Simulation summary

Si–O bond cleavage in Si(OH)3-OH by HF with H3O⁺ in aqueous solution, 3 additional explicit water molecules, 1 M preassociated etchant, associative pathway | ωB97M-V/SMD//B3LYP-D4 (remark: this method missed its lab check) | activation free energy at 25 °C (largest rise from the reactants or any earlier minimum) 59.3 kJ/mol | log10 of the pseudo-first-order Eyring rate constant per bond in s⁻¹ at 25 °C and 1 mol/L preassociated etchant 2.4
oxygen vacancy occupied by one hydrogen atom in amorphous InGaZnO4 (quench rate 3 K/ps) | HSE06 (relaxed in HSE06) (remark: a learned potential made the glass; not checked against measurements; in r2SCAN it would probably ionise first at some sites) | σ(Ea,min) over sites for a single metal-to-metal H hop, q = +1 0.71 eV | inter-site standard deviation of the lowest single-step barrier, metal-bound H to hydroxyl, charge +1 0.28 eV
the aqueous cleavage of the Ge-O bond of Ge(OH)3-OSiH3 (a cluster model of SiGe's oxide) by OH⁻, 3 further explicit waters, etchant at 1 mol/L, associative path | r2SCAN-D4/SMD//B3LYP-D4 (remark: this method missed its lab check; the change with temperature is unreliable) | common logarithm of the transition-state theory (TST) rate per bond per second in 1 molar etchant at 80 °C 8.9
hafnium monovacancy on the mixed hafnium–silicon termination of FeB-type HfSi(001), non-reconstructed surface, lowest-γ termination | r2SCAN (remark: this method missed its lab check on pure metals' adatoms; uses lower magnetic states in which it wasn't relaxed; this ideal face wouldn't be stable in equilibrium) | barrier height for migration along the [010] direction 1.91 eV | Q∥ (E_f + Em) for diffusion parallel to [010], stoichiometric crystal at 300 °C 2.62 eV
second transition state in the aqueous cleavage of the Si-N bond of Si(OH)3-NH2 (a cluster model of silicon nitride) by HF with acetic acid, 3 further explicit waters, etchant at 1 mol/L, its parts already together, associative path; at this point: Si-N breaks | ωB97M-V/SMD//B3LYP-D4 | Wiberg bond index of the Si–N bond to the leaving group 0.11 | IAO charge on the central Si atom 1.97 e | IAO charge q(N) of the leaving atom -0.84 e
amorphous HfO2 sandwiched between TaN(001) electrodes with 4.8 additional O atoms/nm², Ta atom (bonded to 6 N at 2.16 to 2.37 Å and 2 Ta at 2.75 to 2.78 Å; 4.3 Å into the electrode from the electrode's outer plane) in a stack | PBEsol ΔSCF on r2SCAN geometries (remark: atoms' shifts narrowly missed their lab check; one small model of the interface; the stack has a lower, rebuilt form) | ΔBE (Ta 4f, Fermi-referenced solid minus vacuum-referenced TaF5 gas) -11.43 eV | Ta 4f chemical shift from the mean binding energy in the electrode interior -0.04 eV | Ta 4f XPS shift (initial-state part, referenced to the average peak position inside the electrode) -0.10 eV | Ta 4f final-state shift (screening part only) relative to the electrode-interior mean 0.06 eV
gaseous BeO⁺, doublet, cation of: beryllium monoxide | ωB97X-D3(BJ) | ZPE 0.079 eV | vibrational frequency (harmonic) 1269 cm-1
BF3 adsorbed on the fluorinated m-HfO2(-111) surface with a surface F density of 18.3 nm⁻², coverage 0.76 × 10¹⁴ cm⁻², molecular state | r2SCAN+rVV10 (remark: not checked against measurements; the surface is metastable, as it has a lower form; a bond of the surface opens) | binding energy to the surface (negative if bound) -0.67 eV
gas-phase dissociation Zr(NMe2)(OH)2 → Zr(OH)2 + NMe2 | ωB97M-V//ωB97X-D3(BJ) (remark: not checked against measurements; a ground state's spin is unsure) | 0 K bond dissociation energy 4.04 eV
neutral Sb atom interacting with a neutral Os atom in vacuum, lowest-lying state found, classical elastic scattering, repulsive part of the interaction, vs. relative kinetic energy | scalar-relativistic PBE0 (remark: not checked against measurements) | cross section for momentum transfer at an energy of 100 eV 5.66 Å² | cross section for momentum transfer at an energy of 300 eV 3.71 Å² | cross section for momentum transfer at an energy of 1000 eV 2.14 Å² | cross section for momentum transfer at an energy of 3000 eV 1.20 Å²
TiSi2 (Fddd), C54 structure, axes b < a < c, in tension along [010], other stresses relaxed | r2SCAN | ε_trans along [100] at ε_axial = +1% -0.1 % | ε_trans along [100] at ε_axial = +2.5% -0.1 % | ε_trans along [100] at ε_axial = +5% -0.2 % | ε_trans along [100] at ε_axial = +7.5% -0.1 % | ε_trans along [100] at ε_axial = +10% 0.0 % | ε_trans along [100] at ε_axial = +12.5% 0.0 %
Pnma Rh2Si(010) with one adsorbed H atom per cell, surface area per cell: 80 Å² | r2SCAN (remark: not checked against measurements; a wider cell would probably scatter more) | k∥-conserving fraction of electron reflection 0.83 | fraction of electrons reflected into a different band 0.43
bare AlN(10-10), surface Al atom (bonded to 3 N, and to C of the adsorbate; 0.1 Å below the adsorbate-free surface's top heavy atom) beside the adsorbed product of the step SiMe3(NMe2) → SiMe3* + NMe2*, coverage 1.08 per nm² | r2SCAN ΔSCF on r2SCAN+rVV10 geometries (remark: its lab check passed, but had no case like this; the product may have lower forms) | Al 2p3/2 BE shift from the substrate signal 0.67 eV | initial-state component of the Al 2p3/2 binding energy shift with respect to the substrate line 0.52 eV | final-state component of the Al 2p3/2 CLS (referenced to the substrate line) 0.15 eV
C on O's site in a stack of amorphous HfO2 between Ti3AlC(001) electrodes, in the electrode's outer plane at interface 1, at a site bonded to 1 Al + 2 Hf, 7.2×10¹³ per cm² | LAK (remark: one site in one model; the defect moves or rebonds away from this site) | Bader charge of the C atom -2.70 e
Sc-terminated ScSi(010) surface with one Sc atom at 2.6 Å depth replaced by Ru, axes c < a < b | RPBE on rescaled rev-vdW-DF2 geometries (remark: the same calculation in rev-vdW-DF2 missed its lab check on pure metals) | substitution energy of Ru for Sc relative to bulk Ru and bulk Sc 1.84 eV
amorphous In-Ga-Zn-O (In:Ga:Zn = 1:1:2), Zn atom (bonded to 4 O; 3.47 Å from the defect) at an O vacancy (charge 0; the missing O was bonded to 1 In and 2 Zn; nearest metals In at 1.8 Å, Zn at 1.8 Å, Zn at 2.2 Å, Zn at 2.8 Å and In at 3.4 Å) | HSE06 on r2SCAN geometries (remark: such values missed their lab check; a learned potential made the glass) | C_Q(⁶⁷Zn) 12.9 MHz
Ru interstitial in a-Si3N4, cell average, taking the minimum-energy configuration from each cell | PBEsol on r2SCAN geometries (remark: not checked against measurements; a learned potential made the glass; the guest binds to a flaw of the glass in some cells; inside a band) | ε(3+/2+) − Ev -0.28 eV
bare (111) face of platinum, reaction [C2H4O]H* + MoO2Cl2 → [C2H4O]MoO2Cl* + HCl at a full inhibitor layer of ethanol (bound by EtOH → C2H5O* + ½ H2; 4.2 per nm²), cell footprint 1.67 nm² | rev-vdW-DF2//r2SCAN+rVV10 (remark: not checked against measurements; an unconfirmed saddle; the reference layer relaxed to a lower form) | ETS − E(separated reactants) 0.04 eV | energy barrier with respect to the adsorbed state 0.40 eV
Si(100)-(2×1):H (one H on each dimer atom) with 0.8 H per nm² replaced by Br, reaction H(surface) + HBr(g) → Br(surface) + H2(g), simulation cell with a 1.18 nm² cross-section parallel to the surface | rev-vdW-DF2//r2SCAN+rVV10 (remark: r2SCAN+rVV10 missed its lab check on metals) | mean reaction energy between zero coverage and this coverage -0.92 eV
Ce-substituted ZrO2 (monoclinic, P21/c) with a Ce cation fraction of 3.12%, σ = 0, single SQS configuration, Zr31CeO64 | r2SCAN+rVV10 | mass per unit volume 5.875 g cm⁻³ | effective infrared-active mode frequency 345 cm-1
ZrO2(-111) (monoclinic, hydroxylated, bridging OH at 4.5 nm⁻²), B atom (in B2H6; bonded to 4 H, and to Zr of the surface) of reacted B2H6 (rearranged), adsorption density 0.75 nm⁻² | PBEsol ΔSCF on r2SCAN+rVV10 geometries (remark: not checked against measurements; other products may be lower) | B 1s binding energy shift relative to B bonded to 4 H and B in gas-phase B2H6 -3.43 eV
the gas-phase dissociation Rh(Me-amd)(cod) → Rh(cod) + Me-amd, Me-amd: N,N'-dimethylacetamidinato, cod: 1,5-cyclooctadiene | PBE0-D3(BJ)//ωB97X-D3(BJ) (remark: not checked against measurements) | 0 K bond dissociation energy 3.73 eV
(101) face of alpha-cristobalite SiO2 carrying 4.9 hydroxyls per square nanometre as single silanols, O atom (in C6H20GeHfN3O3; bonded to H and Ge; donating an H bond to N; one of 2 alike) of the adsorbed product of the step Ge-O-H* + Hf(NMe2)4 → Ge-O-Hf(NMe2)3* + HNMe2 (earlier: GeCl4 binds at O-H and loses Cl as HCl, then H2O replaces the grafted group's Cl with OH, releasing HCl (three times)), adsorption density 0.61 nm⁻² | r2SCAN ΔSCF on r2SCAN+rVV10 geometries (remark: its lab check passed, but had no case like this; the product may have lower forms) | BE(O 1s) relative to E_vac of the surface prior to adsorption (single-line experimental calibration) 537.18 eV | O 1s BE shift from the substrate signal -0.80 eV | initial-state component of the O 1s binding energy shift with respect to the substrate line -0.53 eV | final-state component of the O 1s CLS (referenced to the substrate line) -0.27 eV
amorphous In-Ga-Zn oxide (In:Ga:Zn = 1:1:4), O atom (neighbours Ga at 1.89 Å (which has 4 O), Zn at 1.96 Å (4 O), Zn at 2.04 Å (4 O), Zn at 2.09 Å (5 O); 2.46 Å from the defect) at an O vacancy (charge +2; the missing O was bonded to 1 In and 3 Zn; nearest metals Zn at 2.0 Å, Zn at 2.3 Å, In at 2.4 Å, Zn at 2.6 Å and Zn at 3.3 Å) | HSE06 ΔSCF on r2SCAN geometries (remark: not checked against measurements; a learned potential made the glass; without the cell's charged background, about 0.2 eV higher per unit of positive charge) | O 1s BE shift vs. mean O BE of the defect-free film 0.51 eV
clean (0001)-oriented α-Al2O3 surface, C atom (in CH3Zn; bonded to 3 H and Zn) of reacted ZnMe2 (split into CH3Zn (on O) and CH3 (on Al)), adsorption density 0.73 nm⁻² | PBEsol ΔSCF on r2SCAN+rVV10 geometries (remark: not checked against measurements; other products may be lower) | core-level C 1s binding-energy shift (relative to C bonded to 3 H and Zn in gaseous ZnMe2) -1.52 eV
the aqueous cleavage of the Si-O bond of Si(OH)3-OPO(OH)2 (a cluster model of phosphosilicate glass) by water (helped by H3PO4), 3 further explicit waters, etchant at 1 mol/L, associative path | PBE0-D3(BJ)/SMD//B3LYP-D4 (remark: this method missed its lab check; in ωB97M-V/SMD it lies below a neighboring minimum, so is no barrier from that side) | ΔG‡(TS2, H transfer) measured from the separated reactants at 25 °C 18.5 kJ/mol
arsenic triselenide (C2/m), phosphorus-on-arsenic substitution (PAs), at the 4i position with 3 Se nearest neighbours at 2.47 Å on average | DD-RSH-CAM (remark: a charge may not be stable; the carriers may be the host's own; this method missed its lab check) | ε(2-/4-) − Ev 0.91 eV | Ec − ε(2-/4-) 0.03 eV
the gas-phase dissociation WClBr → WBr + Cl | PBE0-D3(BJ)//ωB97X-D3(BJ) (remark: not checked against measurements; a ground state's spin is unsure) | 0 K bond dissociation energy 4.49 eV
Si substituting for Co at the coincidence interface of B20 CoSi(001) with Ta-terminated WC-type TaN(0001), one antisite atom per 1.54 nm², matched at 8:21 surface cells, rotated by 0°, TaN strained by -0.5% and -1.5% | r2SCAN (remark: not checked against measurements; an idealized interface, with no sites tried inside the TaN; the host has moments that may be an artifact; the interface was relaxed in a higher electronic state) | min E_seg vs. substitutional solute in bulk CoSi (E_seg < 0: segregation favored) -1.99 eV
hydrogenated amorphous silicon carbonitride (a-SiCN:H, 39 at.% H, Si36N22C28H54 cell), reaction Si-H + NH3 → Si-NH2 + H2 of one molecule with one Si-H bond, for one typical Si–H bond of length 1.49 Å, with Si bound to 2 H and 2 C and the departing H bound to 1 Si | r2SCAN on r2SCAN+rVV10 geometries (remark: the same calculation in r2SCAN+rVV10 missed its lab check on reaction energies; the glass is a bond-switching model; includes a lasting rearrangement of the glass) | final-state energy relative to the free reactant molecule and pristine glass (by-product in the gas phase, negative if exoergic) -0.27 eV
ruthenium adatom layer on the aluminum-terminated RuAl(100) surface, 1.07 nm² of surface per periodic cell | optB88-vdW//rev-vdW-DF2 (remark: not checked against measurements; at best metastable in rev-vdW-DF2) | average formation energy per adsorbed species at 22.3 per square nanometre, referred to solid ruthenium 0.52 eV
bare (110) face of molybdenum, reaction MoO2(acac)2 → C10H13MoO6* + H* (by C-H scission; MoO2(acac)2 = bis(acetylacetonato)dioxomolybdenum) at a full inhibitor layer of butanethiol (bound by BuSH → C4H9S* + ½ H2; 5.9 per nm²), less one molecule per cell,, in-plane cell area 1.54 nm², pressure of the gas 10 Pa | transition-state theory on rev-vdW-DF2//r2SCAN+rVV10 (remark: not checked against measurements; a product has no bond to the surface, and might desorb; an unconfirmed saddle; assumes that the H is carried off; with estimated vibrations) | log10 of net reaction events per site per second at 150 °C, disregarding competing reactions -15.4 | log10 of net reaction events per site per second at 250 °C, disregarding competing reactions -13.5 | log10 of net reaction events per site per second at 350 °C, disregarding competing reactions -12.1